Simulation summary

We ran r2SCAN+rVV10 on tetragonal ordered Hg0.5Cd0.5Se (space group No. 122) and found that its modulus of rigidity is 13 GPa and its Young modulus is 37 GPa.